Computed values

Within rev-vdW-DF2, the reaction H2O2* → OOH* + H* on Rh(111) precovered with 1.9 acac per nm² (1.57 nm² cell, acac: acetylacetonate) (remark: this method missed its lab check on clean surfaces' barriers; an adsorbed state may be short-lived; only an estimate, as no saddle converged; a reactant or product has no intact minimum; further bonds break past the saddle) is found to have an activation energy from the adsorbed reactant of 0.55 eV.
An interstitial carbon atom paired with a substitutional phosphorus atom on the ruthenium site in Ru (P63/mmc) (supercell of 96 sites, d_pair = 1.74 Å, no host neighbors in common, CN(C–Ru) = 4) was studied in r²SCAN, where its displacement of P from the ideal lattice site equals 0.57 Å.
Within r2SCAN+rVV10, rocksalt MgO with 1 Nb_Mg and 3 Li_Mg per 16 f.u. (minimum-energy configuration among those tried, full stress relaxation, space group 42 (Fmm2)) (remark: not checked against measurements) is found to have an effective number of neighbours coordinating magnesium of 5.8, a Δr_max(Mg) from the ideal site of 0.13 Å, an avg. bond distance for Nb of 1.988 Å, a smallest nearest-neighbor distance around Nb of 1.951 Å, an effective number of neighbours coordinating niobium of 6 and a Δr_max(Nb) from the ideal site of 0.05 Å.
Within LAK on r2SCAN geometries, an O atom (bonded to 1 In and 3 Zn; 3.78 Å from the defect) at two interstitial H from a split H2 (charge 0; as one H on metal and a hydroxyl; the metals nearest to either H are Zn at 1.7 Å, In at 2.1 Å, Zn at 2.5 Å, Zn at 2.5 Å and In at 2.7 Å) in InGaZnO4 quenched into the amorphous state at 270 K ps⁻¹ (remark: such values missed their lab check; a learned potential made the glass) is found to have a ¹⁷O NMR quadrupolar coupling parameter C_Q of 2.42 MHz.
Within HSE06 ΔSCF on r2SCAN+rVV10 geometries, an N atom (bonded to 2 C, and to Hf of the surface) of intact adsorbed pyridine on hydroxylated monoclinic HfO2(001) surface (7.6 bridging OH/nm²) (areal coverage of 0.95 per square nanometer) (remark: its lab check passed, but had no case like this) is found to have a N 1s BE (vs. E_vac of the adsorbate-free surface, one-point calibration to experiment) of 405.03 eV.
Within r²SCAN, the (Hf_Ga–C_O) defect complex in beta-Ga2O3 (C2/m) (charge -1, on the Ga site with 6 O at 1.94 to 2.08 Å and the O site with 4 Ga at 1.87 to 2.08 Å, atom: Ga with 1 C at 1.92 Å and 5 O at 1.93 to 2.48 Å, 1.9 Å from the defect) is found to have a QTAIM atomic charge of Ga in the ground state of 1.76 e and a Δq_Bader(Ga) relative to the pristine bulk of -0.24 e.
The (Li_Ga–Al_Ga) defect complex in α-GaN (overall spin moment 3 μB when the defect charge is +1, 2 μB when it is 0) was studied in HISS (remark: the same atoms are lower as another defect; the spin is unsure; such values missed their lab check), where its FWHM at 0 K of the luminescence from electron capture by a centre of charge +1 equals 0.45 eV.
a free-standing (100) film of 6 cation layers cut from non-polar orthorhombic (Pbcn) Hf0.5Zr0.5O2 (indexed on a 4.9 × 5.7 × 5.2 Å cell, Hf and Zr in alternate planes, with 1 HF taken up on each face per 30 Å² cell) was studied in r2SCAN+rVV10 (remark: not checked against measurements), where its mean cation–OH bond distance for 2-fold coordinated OH at the surface equals 2.12 Å and its average Bader charge per surface OH group with 2 cation neighbors equals -0.65 e.